First-principles data

Crystal & Symmetry & Method & K$_0$ [GPa] \\
\hline
As3 Ca2 S1 Te1 Tm3 & Cm & r2SCAN & 67 \\
Mn4 O8 Rb1 & Cm & r2SCAN & 145 \\